Calculated properties

SevenNet-l3i5 (machine-learned potential) gives Pd3Pt3Si2 (Pmmm) an enthalpy of formation of -0.40 eV per atom.

PET-OMAD-S (machine-learned potential) predicts that Y2PdInSi4 (P4/mmm, No. 123) has an enthalpy of formation of -0.47 eV per atom.

DFT (PBEsol) predicts that GaBAs2 (R3m, No. 160) (-1% biaxial strain in the (10-10) plane) (remark: without LO-TO splitting) has an ω_max(Γ) of 653 cm^-1.

HSE06@PBE gives SnWO5 (Pm, No. 6) (+3.6% uniaxial strain along [001]) a theoretical lowest direct bandgap of 2.580 eV.

DFT (PBE) gives SnGeSi2O8 (Cmmm, No. 65) an enthalpy of formation of -1.98 eV per atom.

DFT-LDA predicts that Mg2CdZn2S5 (Imm2, No. 44) (remark: doubtful: it includes the strain energy of another functional's geometry) has an enthalpy of formation of -1.08 eV per atom.

DFT-LDA predicts that BaZn4Si3 (P4/mmm, No. 123) (remark: doubtful: it includes the strain energy of another functional's geometry) has an enthalpy of formation of -0.18 eV per atom.

DFT (PBEsol) gives TiMo3C4 (C2/m, No. 12) (-1% biaxial strain in the (001) plane) a density of electronic states g(E) within roughly 0.2 eV on either side of the Fermi level of 0.445 states/eV per atom, an energy relative to the unstrained structure of 4.753 meV atom⁻¹ and a half-trace of the in-plane stress tensor (compression negative) of -7.305 GPa.

DFT (PBE) gives an ultrathin sheet of NbS2 (+2% biaxial strain in its plane) a vacuum work function of 6.23 eV.

PBE+D3(BJ) predicts that HfZrSe4 (C2/m) (+4.5% shear strain between [010] and [001]) (remark: without LO-TO splitting) has an ω_max(Γ) of 238 cm^-1.

PET-MAD-S 1.6+D3(BJ) (machine-learned potential) predicts that SnTiSSe3 (P3m1) has a compression modulus of 39 GPa.

DFT (PBE) gives Dy9Co2As4 (P4/mbm) a volume of 23.3 Å³/atom.

PET-MAD-S 1.6 (machine-learned potential) gives Ga2AlAsSb2 (Imm2) a Debye temperature from elastic constants of 284.9 K.

DFT (PBEsol) gives WMoCo6 (P-6m2, No. 187) a density of electronic states g(E) within roughly 0.2 eV on either side of the Fermi level of 0.901 states/eV per atom, an electron spin polarization in an energy window around E_F of -1.57 % and a maximum local spin moment of 0.246 Bohr magnetons.

PET-OMat-S (machine-learned potential) gives TaOS (Cmmm, No. 65) (at 6 GPa) a volume of 15.1 Å³/atom.

GFN1-xTB (tight binding) predicts that fluorite-type CoSi2 (-0.8% biaxial strain in the (001) plane) has a lowest ω_opt(Γ) (< 0 if imaginary) of 296.3 cm^-1.

r2SCAN meta-GGA predicts that Ge3Si (P-4m2, No. 115) (+2% uniaxial strain along [001], other dimensions held) has a lowest ω_opt(Γ) (< 0 if imaginary) of 97.12 cm^-1.

WC predicts that GeBiSbTe4 (I-4m2) (remark: doubtful: it includes the strain energy of another functional's geometry) has an enthalpy of formation of -0.03 eV per atom.

Stillinger-Weber (force field) gives Hg3SSeTe (P3m1) a compression modulus of 51 GPa.

HSE06 hybrid DFT gives Nb2S5 (Pmmn, No. 59) a theoretical band gap of 1.29 eV.

DFT (PBE) gives LaFe2As2 (P3221, No. 154) a magnetization M of 0.20 μ_B/atom.

PET-OMat-S (machine-learned potential) predicts that CoPdTe4 (P2/m, No. 10) (remark: without LO-TO splitting) has an ω_max(Γ) of 232 cm^-1.

DFT (PBE) gives Sc2InN3 (P-3m1) (at 3 GPa) a length of lattice vector a of 3.238 Å, a c-axis lattice parameter of 7.827 Å, a mass per unit volume of 5.764 g cm⁻³ and an average nearest-neighbor distance ⟨d_NN⟩ of 2.262 Å.

LAK predicts that TiW2NbC4 (Pmm2, No. 25) (at 10 GPa) has a volume of 10.7 Å³/atom.